DFT results

HSE06 on r2SCAN geometries predicts that a Ga atom (bonded to 4 O; 3.95 Å from the defect) at an O vacancy (charge +2; the missing O was bonded to 3 Ga; nearest metals Ga at 2.0 Å, Ga at 2.0 Å, Ga at 2.3 Å, Ga at 2.8 Å and Ga at 3.0 Å) in a-InGaO (In:Ga = 1:5) (remark: such values missed their lab check; a learned potential made the glass) has a quadrupole coupling C_Q of ⁷¹Ga of 16.1 MHz.

LAK on r2SCAN geometries predicts that a Ga atom (with a share of the trapped electrons; neighbours O at 1.85, 1.96 and 1.98 Å; nearest metal In at 2.73 Å; 2.54 Å from the defect) at interstitial H (charge -1; as a hydroxyl; nearest metals Ga at 2.4 Å, Ga at 2.5 Å, Ga at 2.5 Å, In at 2.9 Å and Ga at 3.2 Å) in a-InGaO (In:Ga = 1:2) (remark: such values missed their lab check; a learned potential made the glass; metals trap two of the electrons, and in HSE06 such forms are almost never as stable as charge +1) has a quadrupole coupling C_Q of ⁷¹Ga of 24.5 MHz and a field-gradient asymmetry η of 0.59.

r²SCAN predicts that a Ga atom (with a share of the trapped electrons; neighbours O at 1.88, 1.94 and 1.94 Å; nearest metal Ga at 2.41 Å; 3.41 Å from the defect) at interstitial H (charge -1; as a hydroxyl; nearest metals Ga at 2.4 Å, Ga at 2.5 Å, Ga at 2.7 Å, Ga at 3.3 Å and Ga at 3.3 Å) in amorphous form of Ga2O3 (remark: such values missed their lab check; a learned potential made the glass; metals trap two of the electrons; includes a lasting rearrangement of the glass) has a quadrupole coupling C_Q of ⁷¹Ga of 26.1 MHz and a field-gradient asymmetry η of 0.76.

r2SCAN with semicore states predicts that a Ga atom (bonded to 5 O at 1.88 to 2.18 Å) in a-GaZnO (Ga:Zn = 1:1) (quenched, defect-free, sample ID 6) (remark: such values missed their lab check; a learned potential made the glass) has a quadrupole coupling C_Q of ⁷¹Ga of -18.4 MHz.

r²SCAN predicts that a Ga atom (bonded to 4 O; 3.30 Å from the defect) at an O vacancy (charge +2; the missing O was bonded to 3 Ga; nearest metals Ga at 1.8 Å, Ga at 2.4 Å, Ga at 2.6 Å, Ga at 2.9 Å and Ga at 3.3 Å) in a-GaZnO (Ga:Zn = 5:1) (remark: such values missed their lab check; a learned potential made the glass; includes a lasting rearrangement of the glass) has a quadrupole coupling C_Q of ⁷¹Ga of 18.7 MHz and a field-gradient asymmetry η of 0.37.

HSE06 on r2SCAN geometries gives a Ga atom (with a share of the trapped electrons; neighbours O at 1.94, 1.94 and 2.23 Å; H at 1.76 Å; nearest metal Ga at 2.50 Å; 1.74 Å from the defect) at an O vacancy with one H 3.0 Å away (charge -1; as H on metal; the missing O was bonded to 2 Ga and 2 Zn; the metals nearest to the vacant site are Ga at 1.1 Å, Ga at 1.7 Å, Zn at 2.5 Å, Ga at 3.2 Å and Zn at 3.4 Å) in amorphous Ga-Zn oxide (Ga:Zn = 2:1) (remark: such values missed their lab check; a learned potential made the glass; metals trap two of the electrons; includes a lasting rearrangement of the glass; the sign means little, as η is near 1) a quadrupole coupling C_Q of ⁷¹Ga of -18.3 MHz and a field-gradient asymmetry η of 0.90.

r²SCAN predicts that a Ga atom (bonded to 4 O; 2.78 Å from the defect) at an O vacancy holding two H (charge 0; as two H on metals; the missing O was bonded to 1 In, 1 Ga and 1 Zn; nearest metals Zn at 2.1 Å, Ga at 2.2 Å, In at 2.6 Å, Ga at 2.8 Å and Zn at 3.1 Å) in amorphous In-Ga-Zn-O (In:Ga:Zn = 1:4:1) (remark: such values missed their lab check; a learned potential made the glass; the sign means little, as η is near 1) has a quadrupole coupling C_Q of ⁷¹Ga of 13.0 MHz and a field-gradient asymmetry η of 0.90.

r2SCAN with semicore states gives a Ga atom (bonded to 4 O at 1.82 to 1.85 Å) in amorphous In-Ga-Zn-O (In:Ga:Zn = 2:3:1) (quenched, defect-free, sample ID 5) (remark: such values missed their lab check; a learned potential made the glass) a quadrupole coupling C_Q of ⁷¹Ga of 12.0 MHz.

LAK on r2SCAN geometries predicts that a Ga atom (bonded to 4 O at 1.80 to 2.00 Å) in amorphous phase of InGaZnO4 (3 K/ps quench) (quenched, defect-free, sample ID 6) (remark: such values missed their lab check; a learned potential made the glass) has a quadrupole coupling C_Q of ⁷¹Ga of 24.4 MHz.

r²SCAN gives a Ga atom (bonded to 5 O; 3.98 Å from the defect) at an O vacancy (charge +2; the missing O was bonded to 3 In; nearest metals In at 2.7 Å, In at 2.7 Å, Ga at 2.8 Å, In at 2.9 Å and In at 3.2 Å) in amorphous In-Ga oxide (In:Ga = 1:1) (remark: such values missed their lab check; a learned potential made the glass) a quadrupole coupling C_Q of ⁷¹Ga of -18.1 MHz and a field-gradient asymmetry η of 0.03.

LAK on r2SCAN geometries gives a Ga atom (bonded to 4 O at 1.83 to 1.94 Å) in amorphous In-Ga-Zn-O (In:Ga:Zn = 1:3:2) (quenched, defect-free, sample ID 8) (remark: such values missed their lab check; a learned potential made the glass) a quadrupole coupling C_Q of ⁷¹Ga of -26.7 MHz.

LAK on r2SCAN geometries gives a Ga atom (bonded to 4 O at 1.82 to 1.92 Å) in amorphous In-Ga-Zn oxide (In:Ga:Zn = 1:2:1) (defect-free, quenched sample 5) (remark: such values missed their lab check; a learned potential made the glass) a quadrupole coupling C_Q of ⁷¹Ga of 22.4 MHz.

r²SCAN gives a Ga atom (bonded to 5 O; 3.34 Å from the defect) at interstitial H (charge -1; as H on metal; nearest metals In at 1.9 Å, In at 1.9 Å, Ga at 2.6 Å, In at 3.2 Å and Ga at 3.3 Å) in a-InGaO (In:Ga = 2:1) (remark: such values missed their lab check; a learned potential made the glass; usually not the lowest form at this charge; includes a lasting rearrangement of the glass) a quadrupole coupling C_Q of ⁷¹Ga of -23.5 MHz and a field-gradient asymmetry η of 0.33.

r²SCAN predicts that a Ga atom (bonded to 4 O; 3.92 Å from the defect) at an O vacancy with one H 3.9 Å away (charge -1; as H on metal; the missing O was bonded to 4 Zn; the metals nearest to the vacant site are Zn at 1.6 Å, Zn at 1.8 Å, Zn at 1.9 Å, Zn at 2.1 Å and Zn at 2.9 Å) in a-GaZnO (Ga:Zn = 1:2) (remark: such values missed their lab check; a learned potential made the glass; it may ionize in a larger cell; metals trap two of the electrons, and in HSE06 such forms are almost never as stable as charge +1) has a quadrupole coupling C_Q of ⁷¹Ga of 17.1 MHz and a field-gradient asymmetry η of 0.64.